[LAK on r²SCAN geometries] amorphous InGaZnO₄ (a-InGaZnO₄), O atom (bonded to 2 In and 1 Ga; 3.28 Å from the defect) at interstitial H (charge +1; as a hydroxyl; nearest metals Ga at 2.3 Å, In at 2.6 Å, Ga at 2.6 Å, Zn at 2.7 Å and Ga at 2.9 Å) (remark: such values missed their lab check; a learned potential made the glass): quadrupole coupling C_Q of ¹⁷O = 5.84 MHz